Na diffusion via vacancies in tetragonal copper dialuminide (I4/mcm) (on the Al sublattice, in a pair with one Al vacancy) was studied in PBEsol on r2SCAN geometries (remark: the same calculation in r2SCAN missed its lab check; an upper bound), where its Q at fixed vacancy concentration equals 0.44 eV.
Within r2SCAN+rVV10//rev-vdW-DF2, the decomposition of surface-bound SiHCl$_{2}$ to surface-bound SiCl$_{2}$ and hydrogen adatom on Mo(110) (remark: not checked against measurements) is found to have a ΔE$_{rxn}$ (species adsorbed separately) of -0.22 eV.
detachment of the CCHCHCHCHCH ring from Ru(cyclo[CCHCHCHCHCH])* on Ru(0001), with both the ring and Ru remaining adsorbed was studied in RPBE//rev-vdW-DF2 (remark: this method puts whole depositions too far uphill), where its ΔE$_{rxn}$ (species adsorbed separately) equals 0.09 eV.
Within PBE0-D3(BJ)/SMD//B3LYP-D4, the aqueous cleavage of the Si-O bond of Si(C3H7)(OH)2-OSiH3 (a cluster model of a low-k film or a silane's monolayer) by water (microsolvated by 3 additional waters, in pure water, associative channel) (remark: this method missed its lab check; in ωB97M-V/SMD it lies below a neighboring minimum, so is no barrier from that side) is found to have a ΔG‡(TS1) relative to separated reactants (Si–O formation + 2 H transfers, 25 °C) of 97.3 kJ mol⁻¹.
the gas-phase dissociative electron attachment e⁻ + SiBr2I → SiBrI + Br⁻ was studied in PBE0-D3(BJ)//ωB97X-D3(BJ) (remark: not checked against measurements), where its 0 K thermochemical threshold energy equals -0.85 eV.
A Cu interstitial (Cu$_\text{i}$) in indium phosphide ([defect] = 1×10²⁰ cm⁻³, q = +1, ignoring scattering from mobile carriers) was studied in HSE06 (partly with r2SCAN force constants) + T-matrix and Boltzmann transport (remark: the same calculation in r2SCAN missed its lab check on dopants that give free carriers; the defect's scattering is probably a little low; rough, as it relaxed to another structure than r2SCAN's; that move may be an artifact of one k-point), where its LTC at 300 K with the defect modelled as massless and altering only the interatomic force constants equals 43.0 W/(m K).
Within optB88-vdW//r2SCAN+rVV10, the reaction O-H* + SiMe2(nOct)(NMe2) → O-SiMe2(nOct)* + HNMe2 (SiMe2(nOct)(NMe2) = (dimethylamino)dimethyl(octyl)silane) on methylated a-SiO$_{2}$ slab modeling SiOCH, bearing 2.8 Si-CH$_{3}$ groups and 1.4 OH groups per nm² (surface cell area 2.90 nm²) (remark: r2SCAN+rVV10 missed its lab check on barriers; one patch of a glass that a learned potential made; the slab may have a lower form) is found to have an energy barrier with respect to the adsorbed state of 0.59 eV and a transition-state level, with the zero of energy at the separated reactants of -0.82 eV.
Within harmonic transition-state theory on RPBE//rev-vdW-DF2, the decomposition of surface-bound CH$_{2}$CHO to surface-bound CH$_{2}$CO and hydrogen adatom on Ir(111) is found to have a log10 k$_{fwd}$ (s⁻¹) at 200 °C of 11.5, a log10 k$_{fwd}$ (s⁻¹) at 300 °C of 11.7, a log10 k$_{fwd}$ (s⁻¹) at 400 °C of 11.9 and a 300 °C reverse rate constant per site at unit coverages, log10(k/s⁻¹) of 8.2.